First-principles data

Task: estimate the revPBE result for Al2AsSb (space group P3m1) (remark: doubtful: the gap is so narrow that the bands may be inverted).
Answer: conduction-band effective mass 0.09 m0

Q: What does DFT-PBE give for Cd3Zn2S5 (space group R3m) (-1% uniaxial strain along [11-20])?
A: The conduction-band effective mass is 0.14 m0.